DFT results

orthorhombic Ge2Si (Pmm2), Al_{Si} center (site 1 of 4), 1 in every 16 substituted by DFT-PBEsol -> substitution energy 0.4 eV
orthorhombic strontium magnesium chromium nitride SrMg2CrN4 (Pmn2_1), S_{N} center (site 1 of 3), 1 in every 16 substituted by DFT (LDA) (remark: doubtful: it includes the strain energy of another functional's geometry) -> substitution energy 0.1 eV
orthorhombic Ag2O3 (silver sesquioxide) (Fdd2), Bi_{Ag} center, 1 in every 12 substituted by r²SCAN+rVV10 (remark: doubtful: it includes the strain energy of another functional's geometry) -> substitution energy -2.6 eV
orthorhombic intermetallic Mo5RuPtAl (Pmm2), Ag_{Pt} center, 1 in every 4 substituted by DFT (LDA) (remark: doubtful: it includes the strain energy of another functional's geometry) -> substitution energy 2.0 eV
L12 PtCu3, Rh_{Pt} center, 1 in every 8 substituted by DFT-HSE06 -> substitution energy 1.0 eV
triclinic cesium silver fluoride CsAg3F6 (P1), Hg_{Ag} center (site 1 of 3), 1 in every 9 substituted by DFT-r2SCAN (remark: doubtful: the cells may be in different spin or electronic states, so their differences needn't come from the stated change) -> substitution energy -0.7 eV
wurtzite indium mononitride, Ag_{In} center, 1 in every 18 substituted by mBEEF (remark: doubtful: it includes the strain energy of another functional's geometry) -> substitution energy 4.3 eV
Mo4Al3 (I4/mmm), Fe substituting for Mo (next to 6 Al and 8 Mo), 1 in 20 by MACE-MPA-0 (machine-learned potential) -> substitution energy 0.3 eV
trigonal calcium indium germanide CaIn2Ge2 (P-3m1), La_{Ca} center, 1 in every 6 substituted by TM (remark: doubtful: it includes the strain energy of another functional's geometry) -> substitution energy -0.6 eV
monoclinic zirconium titanium molybdenum nitride ZrTi2MoN2 (P2/m), O_{N} center (next to 4 Ti and 2 Zr), 1 in every 8 substituted by DFT-HSE06 -> substitution energy -1.4 eV
Sc2SiTe (R-3m), P substituting for Si, 1 in 7 by DFT-PBEsol -> substitution energy -2.0 eV
ZrCo4Au (F-43m), Ir substituting for Co, 1 in 16 by DFT-PBEsol -> substitution energy -0.1 eV
cubic intermetallic TiMo2Mn (F-43m), Ni_{Mn} center, 1 in every 8 substituted by MACE-MPA-0 (machine-learned potential) -> substitution energy 0.3 eV
rhombohedral barium nickel oxide Ba3NiO4 (R-3c), Na_{Ba} center, 1 in every 12 substituted by DFT-PBEsol -> substitution energy 3.0 eV
B1 magnesium selenide, Te_{Mg} center, 1 in every 27 substituted by MACE-MPA-0 (machine-learned potential) -> substitution energy 4.5 eV
tetragonal indium gallium antimonide InGa4Sb5 (I-4), Hg_{Ga} center, 1 in every 12 substituted by DFT (LDA) (remark: doubtful: it includes the strain energy of another functional's geometry) -> substitution energy 0.8 eV